First-principles data

Within hybrid DFT (HSE06), the (110) surface of F6GeTl2 (space group Fm-3m, #225) (9.0 Å film) is found to have a calculated electronic band gap of 5.93 eV.
Within DFT (r2SCAN), an Al substitutional on In in In3Ti5 (space group P6_3/mcm, #193) (1 in 12) is found to have a substitutional energy of -0.42 eV.
The (110) surface of CaPtZn3 (space group Cmcm, #63) (5.1 Å film) was studied in SOGGA (remark: doubtful: it includes the strain energy of another functional's geometry), where its surface energy per unit area equals 1.07 J/m².
The (0001) surface of AlCuW (space group P3_112, #151) (10.6 Å film) was studied in DFT (LDA) (remark: doubtful: it includes the strain energy of another functional's geometry), where its surface energy per unit area equals 2.12 J/m².
Within r2SCAN-L, a S substitutional on Se (5-fold site) in BaBiSe3 (space group P-1, #2) (1 in 18) (remark: doubtful: it includes the strain energy of another functional's geometry) is found to have a substitutional energy of -0.11 eV.
Within hybrid DFT (HSE06), Al3As5B2 (space group Imm2, #44) is found to have a cell length a of 3.715 Å, a length of lattice vector b of 18.69 Å, a lattice parameter c of 5.436 Å, a theoretical density of 4.200 g cm⁻³, a mean NN distance of 2.208 Å and a shortest nearest-neighbor distance of 2.090 Å.
Pb4SnTe5 (space group I4/mmm, #139) was studied in DFT (r2SCAN), where its cell volume per atom equals 34.4 A^3/atom.
Within DFT (r2SCAN), neutral antisite Pt on the Au sublattice in Au2Pt7Sr3 (space group C2/m, #12) (36-atom cell) is found to have a mean radial displacement of the defect's first coordination shell (positive outward) of -0.035 Å and a max. displacement of host atoms of 0.069 Å.
Within sX-LDA, AlBaZn2 (space group R3m, #160) is found to have a DOS near EF (about ±0.2 eV) of 0.630 states/eV per atom and a mean carrier speed at the Fermi energy of 4.752 10⁵ m/s.
The (10-10) surface of Hf6P2Pt (space group P-62m, #189) (19.0 Å film) was studied in DFT (r2SCAN), where its surface energy per unit area equals 1.71 J/m².
A 2D form of Mo2S2SeTe (space group Cm, #8) (1 layer) was studied in rMGGAC (remark: doubtful), where its CBM depth below vacuum equals 4.40 eV.
Within DFT (LDA), the (001) surface of low-temperature orthorhombic NaCN (space group Pmmn) (9.7 Å film) is found to have an IP of 7.18 eV.
Ag8Mn (space group I4/mmm, #139) was studied in BEEF-vdW, where its net magnetic moment μ equals 0.47 Bohr magnetons per atom.
A Fe substitutional on Ga (site 5 of 5) in As5Ga5In2Sb2 (space group Cm, #8) (1 in 15) was studied in DFT-PBEsol, where its net spin magnetic moment per cell equals 3.066 Bohr magnetons and its maximum site-projected spin moment equals 2.543 Bohr magnetons.
Within DFT-PBEsol, a Pt substitutional on Co in CoPb3Zr5 (space group P6_3/mcm, #193) (1 in 4) is found to have a DOS near EF (about ±0.4 eV) of 0.872 states/eV per atom.
In2AlGa2P3S3 (space group Pmm2) was studied in PET-MAD-S 1.6 (machine-learned potential), where its polycrystalline transverse sound velocity equals 2.623 km/s and its elastic Debye temperature θD equals 304.8 K.
Within DFT (r2SCAN), Pb4Se3Te (space group I4/mmm, #139) is found to have a cell length a of 6.281 Å and a lattice parameter c of 12.54 Å.
Cr3N (space group P6_322, #182) was studied in HSE12s, where its DOS near EF (about ±0.2 eV) equals 0.668 states/eV per atom.
The (001) surface of Ag6Al (space group C2/m) (18.8 Å film) was studied in DFT-PBEsol, where its DOS near EF (about ±0.2 eV) equals 0.279 states/eV per atom.
A neutral Sc vacancy defect in Ag3Sc2 (space group I4/mmm, #139) (25-atom cell) was studied in hybrid DFT (HSE06), where its DOS near EF (about ±0.4 eV) equals 0.492 states/eV per atom.
The (100) surface of TiCu4 (space group I4/m) (11.6 Å film) was studied in DFT (r2SCAN), where its E_vac − EF equals 4.53 eV.
F substituting for O in CaRh3O4 (space group Pm-3n) (1 in 16) was studied in hybrid DFT (HSE06), where its DOS near EF (about ±0.4 eV) equals 0.378 states/eV per atom.
A 2D form of NbS3-I (2 layers) was studied in GAM, where its IP equals 4.83 eV.
Within DFT-PBEsol, the (001) surface of Ga4O8Si (space group C2/m, #12) (22.6 Å film) is found to have a CBM depth below vacuum of 5.48 eV.